## t-Hf<sub>0.5</sub>Zr<sub>0.5</sub>O<sub>2</sub> (101) slab in vacuum (P42/nmc, 5 cation layers), indexed on a 3.6 × 3.6 × 5.2 Å cell, Hf and Zr in alternate planes, with 3 NH3 taken up on each face per 45 Å² cell
r²SCAN+rVV10 results
remark: not checked against measurements; it may have no barrier to the lower form; some molecules are loosely bound and turn easily; sensitive to the arrangement of H; only metastable
average metal–oxygen bond distance for O bonded to 3 cations on the side with the lower vacuum level: 2.11 Å
average net charge from Bader partitioning for oxygen bonded to 3 cations at the surface with the lower vacuum energy level: -1.32 e
average metal–oxygen bond distance for O bonded to 4 cations on the side with the lower vacuum level: 2.19 Å
average net charge from Bader partitioning for oxygen bonded to 4 cations at the surface with the lower vacuum energy level: -1.34 e
average bond length of 2-fold cation-coordinated OH at the termination with the lower vacuum level: 2.20 Å
mean net charge per OH from Bader analysis (bound to 2 cations, lower-vacuum-level face): -0.74 e

## gaseous InCl2I⁺, doublet, cation of: dichloroiodoindium
ωB97X-D3(BJ) results
center-to-ligand In-Cl separation: 2.235 Å
In–I distance: 2.813 Å
bond angle ∠(Cl–In–Cl): 151 degrees
smallest chlorine–indium–iodine angle: 104 degrees
θ<sub>max</sub>(Cl–In–I): 105 degrees

## HCl adsorption on OH- and H-covered Si(100)-2×1, one OH and one H per dimer, all OH on the same side of the row, coverage 0.85 per nm², intact
RPBE-D3//r²SCAN+rVV10 results
remark: not checked against measurements
E<sub>ad</sub> (negative values indicate attraction to the surface): -0.44 eV

## Ag on free-standing pristine graphene under +6% biaxial strain (tensile), where it lands, in a periodic sheet of 72 atoms
r²SCAN+rVV10 results
work function of the face carrying the atom: 4.43 eV